We ran r²SCAN on a Zn atom (bonded to 4 O at 1.93 to 2.00 Å) in low-density amorphous structure of InGaZnO₄ at 5.24 grams per cubic centimetre (quenched, defect-free, sample ID 2) (remark: such values missed their lab check; a learned potential made the glass) and found that its C_Q(⁶⁷Zn) is 25.6 MHz and its η_Q is 0.23.
When a Zn atom (bonded to 4 O; 3.66 Å from the defect) at an O vacancy holding two H (charge +2; as one H on metal and a hydroxyl; the missing O was bonded to 1 In, 1 Ga and 2 Zn; nearest metals Ga at 1.9 Å, Zn at 2.0 Å, Zn at 2.2 Å, In at 3.1 Å and Ga at 3.5 Å) in amorphous multicomponent oxide with In, Ga and Zn cations in a mole ratio of 1:3:6 is calculated with r²SCAN (remark: such values missed their lab check; a learned potential made the glass), the C_Q(⁶⁷Zn) is 37.4 MHz and the η_Q is 0.43.
We ran HSE06 on r2SCAN geometries on a Zn atom (bonded to 4 O and 1 H; to 4 O without the defect; 2.04 Å from the defect) at an O vacancy holding one H (charge -1; as H on metal; the missing O was bonded to 1 In and 3 Zn; nearest metals Ga at 1.5 Å, In at 1.8 Å, Zn at 2.5 Å, Zn at 2.6 Å and Zn at 3.3 Å) in amorphous In-Ga-Zn oxide (In:Ga:Zn = 1:1:4) (remark: such values missed their lab check; a learned potential made the glass; metals trap two of the electrons, and in HSE06 such forms are almost never as stable as charge +1) and found that its C_Q(⁶⁷Zn) is 19.5 MHz.
We ran r²SCAN on a Zn atom (bonded to 4 O at 1.93 to 2.06 Å) in amorphous multicomponent oxide with In, Ga and Zn cations in a mole ratio of 2:2:1 (quenched, defect-free, sample ID 2) (remark: such values missed their lab check; a learned potential made the glass) and found that its C_Q(⁶⁷Zn) is -12.2 MHz and its η_Q is 0.31.
When a Zn atom (bonded to 4 O; to 5 O without the defect; 2.07 Å from the defect) at an O vacancy (charge 0; the missing O was bonded to 1 In and 3 Zn; nearest metals Zn at 1.7 Å, In at 1.9 Å, Zn at 2.1 Å, Zn at 2.4 Å and Zn at 3.2 Å) in a-InZnO (In:Zn = 1:3) is calculated with r²SCAN (remark: such values missed their lab check; a learned potential made the glass; it may ionize in a larger cell; the sign means little, as η is near 1), the C_Q(⁶⁷Zn) is 25.0 MHz and the η_Q is 0.90.
When a Zn atom (bonded to 4 O and 1 H; to 4 O without the defect; 1.59 Å from the defect) at an O vacancy holding one H (charge +1; as H on metal; the missing O was bonded to 1 In, 1 Ga and 2 Zn; nearest metals Zn at 1.6 Å, In at 2.0 Å, Ga at 2.5 Å, Zn at 3.1 Å and Zn at 3.3 Å) in amorphous multicomponent oxide with In, Ga and Zn cations in a mole ratio of 1:1:2 is calculated with LAK on r2SCAN geometries (remark: such values missed their lab check; a learned potential made the glass; includes a lasting rearrangement of the glass; the sign means little, as η is near 1), the C_Q(⁶⁷Zn) is 16.8 MHz.
We ran r2SCAN with semicore states on a Zn atom (bonded to 4 O at 1.89 to 2.04 Å) (the lower in coupling of 2 such) in amorphous multicomponent oxide with In, Ga and Zn cations in a mole ratio of 2:1:1 (quenched, defect-free, sample ID 7) (remark: such values missed their lab check; a learned potential made the glass) and found that its C_Q(⁶⁷Zn) is -24.8 MHz.
When a Zn atom (bonded to 4 O; 3.92 Å from the defect) at an O vacancy (charge +2; the missing O was bonded to 3 In and 1 Zn; nearest metals Zn at 1.9 Å, In at 2.3 Å, In at 2.4 Å, In at 2.6 Å and In at 3.4 Å) in amorphous In-Ga-Zn oxide (In:Ga:Zn = 3:1:2) is calculated with LAK on r2SCAN geometries (remark: such values missed their lab check; a learned potential made the glass; includes a lasting rearrangement of the glass), the C_Q(⁶⁷Zn) is -30.7 MHz.
We ran HSE06 on r2SCAN geometries on a Zn atom (bonded to 4 O; 2.89 Å from the defect) at an O vacancy holding one H (charge -1; as H on metal; the missing O was bonded to 1 In and 3 Zn; nearest metals Zn at 1.8 Å, Zn at 2.1 Å, In at 2.2 Å, Zn at 2.4 Å and Zn at 3.3 Å) in a-InZnO (In:Zn = 1:1) (remark: such values missed their lab check; a learned potential made the glass; it may ionize in a larger cell; metals trap two of the electrons, and in HSE06 such forms are almost never as stable as charge +1) and found that its C_Q(⁶⁷Zn) is 26.5 MHz.